Computed values

Formula; System; Functional; Ground-state q_Bader(O) [e]; Δq_Bader(O) relative to the pristine bulk [e]
m-HfO₂; Ba_Hf-Ta_Hf, charge -1, atom: O with 1 Ta at 1.93 Å, 1 Hf at 1.97 Å, 1 O at 2.32 Å and 1 Ba at 2.36 Å, 1.9 Å from the defect; r²SCAN; -1.24; 0.05